Simulation summary

formula & space group & functional & result \\
\hline
CeAgO(AsO$_4$) & C2/c & r²SCAN & average volume per atom 15.9 Å³ per atom \\
Pt$_6$CdSn & P4/mmm & r²SCAN & mean Bader charge on platinum atoms -0.34 e; mean Bader charge on cadmium atoms 0.76 e; mean Bader charge on tin atoms 1.27 e \\
UTi$_3$S$_8$ & C2/m & r2SCAN+rVV10 & g(E$_F$) 0.39 per eV per atom \\
Bi$_2$ZnPdO$_6$ & R3 & r²SCAN & hydrostatic pressure coefficient of the energy gap 12.7 meV/GPa; theoretical bandgap volume deformation potential α$_V$ -1.40 eV; theoretical logarithmic volume derivative of the minimum direct bandgap -2.01 eV; K 110 GPa \\